Calculated properties

Compound, System, Theory, Remark, "log10 of the reactive uptake coefficient at 300 °C, excluding site blocking by the layer"
the reaction HCOOH* → COOH* + H* on Mo(321) precovered with 2.7 CH2CHCH2 per nm², 1.11 nm² cell, harmonic transition-state theory on RPBE//rev-vdW-DF2, "the barrier may be too high, as the path starts above the reactants' lowest state; any barrier to entering the layer is left out", -4.5